- SmScSi (P4/nmm): DFT-PBE (remark: 4f levels left out) calculated band gap 0.00 eV
- BaGe$_2$SeS$_4$ (C2): r²SCANh calculated band gap 3.50 eV
- K$_2$BaSiS$_4$ (I-42m): HSEsol calculated band gap 4.09 eV
- PaUTi (P6$_3$/mmc): DFT-PBE calculated band gap 0.00 eV